Computed values

gas-phase reaction CdEt → Cd + Et by PBE0-D3(BJ) => length of the Cd-C bond to the dissociating ligand before dissociation 2.295 Å, total WMBO to the leaving ligand 0.58, relaxed force constant (1/compliance constant) of the scissile bond 57 N/m, Bader charge of the leaving ligand in the reactant -0.22 e, electronic bond dissociation energy without fragment relaxation 54 kJ mol⁻¹